First-principles data

[r2SCAN] ordered Sc0.5Ga0.5N (R3m, #160): E_form = -1.2 eV atom⁻¹